At the WC level, WSi₂ (tungsten silicide) (space group Fm3̄m) (remark: doubtful: it includes the strain energy of another functional's geometry) shows an energy relative to the P6222 structure of 824.7 meV/atom.